Simulation summary

crystal, space group, case, method, E_vac − E_VBM [eV]
calcium ferrite-type CaAl₂O₄(101) surface, "Pnma, #62", "terminated by O (out of AlO) over a half-occupied layer of O, Al (out of AlO) and Ca, from the bulk band edges", HSE06 hybrid DFT, 8.5